reaction SiH₄* + F* → SiH₃* + HF* on Si-terminated tetragonal WSi₂(112) precovered with 16.9 F per nm², in-plane cell area 1.24 nm²; r2SCAN+rVV10//rev-vdW-DF2 (remark: not checked against measurements; the surface itself rearranges; the layer rearranges into a lower form than its reference; the layer rearranges into a higher form than its reference, and a lower one may exist; the layer has a lower arrangement that the search missed; may include a further rebuilding of the surface); reaction energy with each species adsorbed separately 1.19 eV
bixbyite In2O3 (Ia-3), Ga on In's site next to N on O's site, in its lowest form at each charge; DFT-r2SCAN (remark: not checked against measurements); lowest principal value of the defect elastic dipole, q = -1, Fermi energy at the valence-band maximum (expansion positive) -6.4 eV; intermediate principal value of the force dipole tensor (elastic dipole, positive for dilation of the crystal) in the -1 charge state, E_F at the valence band top -5.5 eV; largest principal elastic dipole component, q = -1, Fermi level referenced to and set at the VBM (positive sign for lattice dilation) -4.4 eV
amorphous InGaZnO4 with 6.9 OH per nm², band of the O-H stretch of hydrogen-bonded OH bonded to In and Zn (mixed with the O-H stretch of hydrogen-bonded OH bonded to two Zn; one mode per cell) at the reacting site before the step O-H* + O-SiH2(NEt2)* → (O)2SiH2* + HNEt2 (earlier: SiH2(NEt2)2 binds at O-H and loses NEt2 as HNEt2), 1.2 nm² cell; rev-vdW-DF2 (remark: one small patch, and a learned potential made the glass); average length of the stretching bonds 0.984 Å
amorphous In-Ga-Zn-O (In:Ga:Zn = 2:1:2), In atom (bonded to 5 O; 2.54 Å from the defect) at interstitial H (charge -1; as a hydroxyl; nearest metals Zn at 2.4 Å, In at 2.5 Å, Zn at 2.6 Å, Zn at 3.0 Å and In at 3.0 Å); HSE06 on r2SCAN geometries (remark: such values missed their lab check, which had only other elements; a learned potential made the glass; it may ionize in a larger cell; metals trap two of the electrons, and in HSE06 such forms are almost never as stable as charge +1; includes a lasting rearrangement of the glass); ¹¹⁵In quadrupolar coupling constant C_Q 200 MHz